DFT results

formula; case; functional; remark; result
substitutional Zn on an Al site near the amorphous Al2O3/amorphous InGa3Zn2O8 interface; at a depth of 0.2 Å in amorphous Al2O3 from interface 2, 4-fold coordinated by O; HISS; "one site in one model; a metastable level in HSE06; the same calculation in HSE06 missed its lab check"; trap energy E_T − E_V for the 0/-1 transition, with respect to the a-InGa3Zn2O8 valence band 1.83 eV
O_i point defect near the interface of a-HfO2 on a-InGa3Zn2O8; located 0.1 Å from interface 2 within a-HfO2, at q = +2 bonded to 1 Hf + 2 O, at q = -2 bonded to 2 Hf + 1 In; HSE; "one site in one model; a metastable level; not converged with the cell's size; this method missed its lab check"; "trap energy E_T − E_V for the -1/-2 transition, with respect to the a-InGa3Zn2O8 valence band 1.45 eV; conduction band minimum of amorphous InGa3Zn2O8 minus the (-1/-2) charge transition level 1.41 eV; trap energy E_T − E_V for the -1/-2 transition, with respect to the a-HfO2 valence band 1.38 eV; conduction band minimum of amorphous HfO2 minus the (-1/-2) charge transition level 4.17 eV"